DFT results

DFT (r2SCAN) run on FePd5Pt4Cu2 [P4/mmm] finished: magnetic moment = 0.0 μB per atom
DFT (r2SCAN) run on Rb₂Hg₃C₂₂ [#10] finished: magnetic moment = 0.0 μB per atom